Simulation summary

## pristine Mo(110), band of the umbrella of CH3 bonded to two Mo and Pt (mixed with the umbrella of CH3 bonded to Pt; 2 modes per cell) at the reacting site after the step Pt(MeCp)Me3 → Pt(MeCp)Me2* + Me*, cell area 1.1 nm²
r2SCAN+rVV10 results
remark: other bonds also changed, which the equation doesn't show; the product may have lower forms
contribution of the assigned motion to the band: 52 %

## a-SiO2 surface at a coverage of 4.1 OH/nm², band of the Si-O stretch of O bonded to Hf and Si (mixed with the symmetric Hf-O stretch of O bonded to Hf and Si; the higher in wavenumber of 2 such; one mode per cell) at the reacting site after the step O-H* + O-HfCl3* → (O)2HfCl2* + HCl (earlier: HfCl4 binds at O-H and loses Cl as HCl), cell area 1.5 nm²
r2SCAN+rVV10 results
remark: one small patch, and a learned potential made the glass; the product may have lower forms
contribution of the assigned motion to the band: 55 %